{"formula": "Na2TbDyTe4", "sg": "P2/m", "xc": "r2SCAN+rVV10", "electron band mass [m_0]": 0.45}
{"formula": "Pt2BrCl", "sg": "R3m, No. 160", "xc": "r2SCAN+rVV10", "electron band mass [m_0]": 0.81}
{"formula": "vanadomalayaite (VCaSiO5)", "xc": "r2SCAN+U", "electron band mass [m_0]": 2.00}
{"formula": "C13H9BrN2O2", "sg": "P21, No. 4", "xc": "r2SCAN+rVV10", "electron band mass [m_0]": 8.40}
{"formula": "MnP2S6", "sg": "C2, No. 5", "xc": "r2SCAN+rVV10", "electron band mass [m_0]": 3.50}
{"formula": "SnSe", "sg": "Cmcm, No. 63", "xc": "r2SCAN+rVV10", "electron band mass [m_0]": 0.40}
{"formula": "NaLi2MnO4", "sg": "Pmn21", "xc": "r2SCAN+U", "electron band mass [m_0]": 5.70}
{"formula": "CCl2F2", "sg": "Fdd2, No. 43", "xc": "r2SCAN+rVV10", "electron band mass [m_0]": 3.20}